Computed values

a-HfO₂ (6.7 OH nm⁻²) with adsorbed Mo(CO)₅ formed from Mo(CO)₆ by release of CO, H2 adsorbed, surface cell area 1.19 nm², p = 10 Pa / transition-state theory on r2SCAN+rVV10 (remark: not checked against measurements; one patch of a glass that a learned potential made) / lg θeq for molecular adsorption at 250 °C, with no reactions considered: -8.0
bare TiN(100) slab, bis(ethylcyclopentadienyl)ruthenium adsorbed on a full inhibitor layer of (dimethylamino)dimethyl(octyl)silane (bound by SiMe2(nOct)(NMe2) → SiC12H28N* + ½ H2; 1.1 per nm²), surface cell area 1.78 nm², p = 10 Pa / transition-state theory on rev-vdW-DF2//r2SCAN+rVV10 (remark: not checked against measurements; its electronic state is in doubt; with estimated vibrations) / lg θeq for molecular adsorption at 250 °C, with no reactions considered: -10.0
amorphous SiO₂ with 4.1×10¹⁴ OH/cm², bis(N,N'-diisopropylacetamidinato)manganese adsorbed on a full inhibitor layer of (dimethylamino)trimethylsilane (bound by SiMe3(NMe2) + H* → SiC3H9* + C2H7N; 2.8 per nm²), less one molecule per cell,, surface cell area 1.45 nm², p = 10 Pa / transition-state theory on r2SCAN+rVV10 (remark: not checked against measurements; crowded by its periodic images; one patch of a glass that a learned potential made; the slab has a lower form; with estimated vibrations) / lg θeq for molecular adsorption at 250 °C, with no reactions considered: -8.3
bare Cu(111), HfCl4 adsorbed on a full inhibitor layer of imidazole (bound by imidazole → C3H3N2* + ½ H2; 6.1 per nm²), less one molecule per cell,, 1.48 nm² cell, gas at 10 Pa / transition-state theory on optB88-vdW//r2SCAN+rVV10 (remark: not checked against measurements; with estimated vibrations) / lg θeq for molecular adsorption at 250 °C, with no reactions considered: -4.3
W (110), bare, tris(dimethylamino)silane adsorbed on a full inhibitor layer of butanethiol (bound by BuSH → C4H9S* + ½ H2; 6.1 per nm²), less one molecule per cell,, surface cell area 1.48 nm², p = 10 Pa / transition-state theory on optB88-vdW//r2SCAN+rVV10 (remark: not checked against measurements; the reference layer relaxed to a lower form; with estimated vibrations) / lg θeq for molecular adsorption at 250 °C, with no reactions considered: -7.9